First-principles data

Formula & System & Method & Remark & Result \\
\hline
Si0.5Ge0.5(100)-(2×1), with one F on each dimer atom & etch step (*Si)SiF3 + F(g) → *Si• + SiF4(g) (F• breaking the last Si-Si back bond; once the site has reacted with 2 F2), at a site where one Si atom starts bonded to F at 1.56, F at 1.59, F at 1.60, Si at 2.34 Å, 1.22 nm² cell & r2SCAN+rVV10 & this method missed its lab check on barriers; no saddle was found; one random arrangement of the alloy; semilocal DFT tends to lower or remove radicals' barriers & energy barrier from the start of the reaction path 0.00 eV \\
amorphous SiO2 with a surface OH concentration of 4.1 × 10¹⁴ cm⁻² & etch step (*O)2SiF2 + HCOOH(g) → (*O)SiF2(OCHO) + *OH (HCOOH breaking the Si-O back bond; once the site has reacted with 1 HF), Si site with initial bond lengths Si-F 1.57, 1.58 Å and Si-O 1.60, 1.61 Å, breaking the 1.61 Å bond, 1.45 nm² cell & HSE06-D3(BJ)//r2SCAN+rVV10 & r2SCAN+rVV10 missed its lab check on barriers; one patch of a glass that a learned potential made; one site of one small amorphous model; the surface is metastable, as it has a lower form & energy barrier from the adsorbed reactants to the transition state 0.94 eV; transition state energy E_TS referenced to the free reactants 0.26 eV; back-reaction barrier 0.10 eV \\
Si(100)-(2×1), with one Cl on each dimer atom & etch step (*Si)2(*SiCl)SiCl + HCl(g) → (*Si)2SiCl2 + *SiHCl (HCl breaking the Si-Si dimer bond; biaxially strained by -2%), 1.14 nm² cell & RPBE//r2SCAN+rVV10 & r2SCAN+rVV10 missed its lab check on barriers & energy barrier from the adsorbed reactants to the transition state 2.43 eV; transition state energy E_TS referenced to the free reactants 2.47 eV; back-reaction barrier 1.36 eV; overall barrier height (largest energy of any state relative to any preceding state) 2.47 eV \\
β-Si3N4(0001) with 6.0 OH and 6.0 NH per nm² & etch step (*N)2(*NH)Si(OH) + HF(g) → (*N)2SiF(OH)···*NH2 (HF adding across the Si-N back bond (to *NH)), 1.50 nm² cell & HSE06-D3(BJ)//r2SCAN+rVV10 with a ωB97M-V cluster correction & r2SCAN+rVV10 missed its lab check on barriers; the surface is metastable, as it has a lower form & energy barrier from the adsorbed reactants to the transition state 1.14 eV; transition state energy E_TS referenced to the free reactants 0.64 eV; reverse energy barrier ΔE‡ relative to an intermediate 0.22 eV \\